First-principles data

According to r2SCAN on HSE06 geometries, a silicon–titanium defect pair (Si(C)–Ti(Si)) in 4H-silicon carbide (4H polytype, charge +1, spin 1/2, on the quasi-cubic site of C and the quasi-cubic site of Si, about C3v symmetry, nucleus: Ti with 4 C at 1.97 to 2.16 Å and 4 Si at 2.49 to 2.57 Å, part of the defect, 2.49 Å from the atom with the most spin) (remark: not checked against measurements) has an e²qQ/h of ⁴⁷Ti of 25.1 MHz.
According to HSE, Ag on Ti's site in rutile TiO2 [P42/mnm] (charge -2, spin 1/2, about C2h symmetry, nucleus: Ti with 6 O at 1.85 to 2.00 Å, 3.58 Å from the atom with the most spin, mean of 4 alike) (remark: not checked against measurements) has an e²qQ/h of ⁴⁷Ti of -31.1 MHz and an EFG asymmetry (Vxx − Vyy)/Vzz of 0.27.
According to r2SCAN on HSE06 geometries, a nitrogen–titanium defect pair (N(O)–Ti(Mg)) in magnesium oxide (charge +2, spin 1/2, about C2v symmetry, nucleus: Ti with 5 O at 1.98 to 2.01 Å and 1 N at 2.00 Å, part of the defect, 2.0 Å from the atom with the most spin) (remark: not checked against measurements) has an e²qQ/h of ⁴⁷Ti of -13.2 MHz.